DFT results

DFT (LDA) run on CaTaIr [P4/nmm, tetragonal] finished: calculated energy band gap = 0.00 eV
evGW0@r2SCAN run on HfS2 [C2/m, monoclinic] finished: calculated energy band gap = 2.07 eV; vs lab value: HfS2 (P-3m1): band gap 1.9 eV
PBE0-1/3 run on MgPb3SnS5 [R3m, rhombohedral], -2.4% uniaxial strain parallel to [0001] finished: calculated energy band gap = 1.54 eV
DFT-PBEsol run on BaAu2Si2 [I4/mmm] finished: calculated energy band gap = 0.00 eV
DFT-HSE06 run on RbGeSbBr6 [P312, trigonal] finished: calculated energy band gap = 3.41 eV
DFT-r2SCAN run on BAl4N2As3 [I-4m2, tetragonal] finished: calculated energy band gap = 0.00 eV
DFT-HSE06 run on CdIr2Sn2 [P-3m1], +1% biaxial strain in the (0001) plane finished: calculated energy band gap = 0.00 eV
DFT-HSE06 run on KNa2As [Immm, orthorhombic] finished: calculated energy band gap = 1.25 eV
DD-PBE0 run on InSbO3 [R3m], at 6 GPa finished: calculated energy band gap = 5.26 eV
DFT-HSE06 run on Li2AgPS4 [I-42m, tetragonal] finished: calculated energy band gap = 3.24 eV
PBEsol+D3(BJ) run on B1 CdS, -0.5% uniaxial strain parallel to [111] (remark: doubtful: the gap is so narrow that the bands may be crossed or inverted) finished: calculated energy band gap = 0.07 eV; vs lab value: unstrained CdS (phase not stated): band gap 2.47 eV (hexagonal, 6mm symmetry)
DFT (LDA) run on BaCaZnP2 [Cmc21, orthorhombic] finished: calculated energy band gap = 0.50 eV
DFT-HSE06 run on Ag2Al2SSe3 [C2, monoclinic], +3.6% uniaxial strain parallel to [100] finished: calculated energy band gap = 2.43 eV
optB86b-vdW run on Mg2Al2S3Te2 [P-3m1], -2.4% biaxial strain in the (0001) plane finished: calculated energy band gap = 1.83 eV
DFT-HSE06 run on LaInF4 [C2/c, monoclinic] finished: calculated energy band gap = 4.00 eV
DFT-HSE06 run on ScBiSbInO6 [R3, rhombohedral], pressurized to 2 GPa finished: calculated energy band gap = 4.10 eV